6-layer WSe₂ in AbA BcB CaC BcB CaC BcB stacking, stacking sequence read from the bottom up, capital letters denote anions / optB86b-vdW (remark: not checked against measurements) / mean electrostatic potential at layer 2's atoms minus layer 1's (from the bottom) -41.0 mV / mean electrostatic potential at layer 3's atoms minus layer 2's (from the bottom) -49.0 mV / mean electrostatic potential at layer 4's atoms minus layer 3's (from the bottom) 47.7 mV / mean electrostatic potential at layer 5's atoms minus layer 4's (from the bottom) -47.8 mV / mean electrostatic potential at layer 6's atoms minus layer 5's (from the bottom) 39.2 mV
4-layer GaSe slab stacked AbbA BaaB AccA CaaC from bottom to top, stacking sequence read from the bottom up, capital letters denote anions / rev-vdW-DF2 (remark: not checked against measurements) / mean electrostatic potential at layer 2's atoms minus layer 1's (from the bottom) 12.7 mV / mean electrostatic potential at layer 3's atoms minus layer 2's (from the bottom) -24.7 mV / mean electrostatic potential at layer 4's atoms minus layer 3's (from the bottom) -11.4 mV
6-layer stack of BN in Ab Bc Ca Ab Ca Ab stacking, stacking sequence read from the bottom up, capital letters denote anions / rev-vdW-DF2 (remark: not checked against measurements) / mean electrostatic potential at layer 2's atoms minus layer 1's (from the bottom) 163.0 mV / mean electrostatic potential at layer 3's atoms minus layer 2's (from the bottom) 143.2 mV / mean electrostatic potential at layer 4's atoms minus layer 3's (from the bottom) 135.9 mV / mean electrostatic potential at layer 5's atoms minus layer 4's (from the bottom) -132.0 mV / mean electrostatic potential at layer 6's atoms minus layer 5's (from the bottom) 102.8 mV
6-layer MoS₂ multilayer stacked AbA BcB CaC AbA BcB AbA from the bottom up, stacking sequence read from the bottom up, capital letters denote anions / optB86b-vdW (remark: not checked against measurements) / mean electrostatic potential at layer 2's atoms minus layer 1's (from the bottom) -50.2 mV / mean electrostatic potential at layer 3's atoms minus layer 2's (from the bottom) -59.3 mV / mean electrostatic potential at layer 4's atoms minus layer 3's (from the bottom) -59.5 mV / mean electrostatic potential at layer 5's atoms minus layer 4's (from the bottom) -57.9 mV / mean electrostatic potential at layer 6's atoms minus layer 5's (from the bottom) 48.5 mV